Calculated properties

GGA-PBEsol run on zincblende indium phosphide (space group F-43m), Ca atom occupying an In lattice site, q = -1 finished: distance from Ca to P (the 4 nearest P) = 2.70 Å, stretching force constant between Ca and P (the 4 nearest P) = 4.9 eV/Å²